Q: What does optB88-vdW//rev-vdW-DF2 give for Al(CH2CHCH2)(C2H5)2 adsorbed on the Al/Ir termination of IrAl(110) (remark: the same calculation in rev-vdW-DF2 missed its lab check)?
A: The Ead (negative = bound) is -2.77 eV and the E_f [reference phases: Al(s), CH4(g), H2(g)] is 3.16 eV.